DFT results

Task: estimate the r²SCAN+rVV10//rev-vdW-DF2 result for the reaction Ir(MeCp)(cod)* → Ir(cod)* + (MeCp)* on Ir(111) precovered with 0.6 (MeCp) per nm² (1.61 nm² cell, cod: 1,5-cyclooctadiene) (remark: the same calculation in rev-vdW-DF2 missed its lab check on clean surfaces' barriers; any barrier to entering the layer is left out; the saddle is mainly another motion than the bond's breaking).
Answer: saddle-point energy with respect to the gaseous reactant -0.40 eV

Task: estimate the RPBE//rev-vdW-DF2 result for SiH3OC(CH3)(CHC(CH3)(O))* → acac* + SiH3* on Mo(111) (acac: acetylacetonate) (remark: it probably has a faster way to split; only an estimate, as no saddle converged; the top lies below the separated reactants or products).
Answer: saddle-point energy with respect to the gaseous reactant -1.78 eV